DFT results

| compound | space group | system | functional | remark | result |
|---|---|---|---|---|---|
| monoclinic Ir₇Rh₃ intermetallic | #12 | (010) surface, 5.7 Å slab | HSE03 | doubtful: it includes the strain energy of another functional's geometry | surface formation energy 3.13 J/m² |
| hexagonal Ti₃Ir₂NiGa₃ intermetallic | #189 | - | r2SCAN | - | atomic volume 14.5 Å³/atom |